Computed values

GaZn2AgO4 [No. 10], at 6 GPa by PBE+D3 → computed bandgap energy 0.66 eV
MgS [No. 186] by PBE+D3 → computed bandgap energy 3.23 eV
Zr2Si2SO7 [Cm] by PBE0@PBE → computed bandgap energy 5.22 eV
AlZr2Hf [No. 225], on the lattice of HfZr2Ga by WC → computed bandgap energy 0.00 eV
Fe3MnB4 [No. 6], +2% biaxial strain in the (001) plane by GGA-PBEsol → computed bandgap energy 0.00 eV
Mg4H7F [No. 38], -0.5% uniaxial strain along [010] by DFT-LDA → computed bandgap energy 3.61 eV
SnZnN2 [No. 156] by revPBE+D3(BJ) → computed bandgap energy 0.00 eV
Al2Ga3InN6 [No. 8], -1% uniaxial strain along [010] by HSE06@PBE → computed bandgap energy 2.96 eV